First-principles data

formula & symmetry & method & atomic volume [Å³ per atom] \\
\hline
KSc$_{5}$As$_{4}$Te$_{2}$ & P$\bar{3}$m1 & DFT (r2SCAN) & 23.9 \\
Li$_{2}$BiTaO$_{6}$ & R3 & r2SCAN+rVV10 & 10.9 \\
Ba$_{2}$MgO$_{3}$ & Immm & r2SCAN+rVV10 & 17.4 \\
KSnP & P63mc & DFT (r2SCAN) & 29.6 \\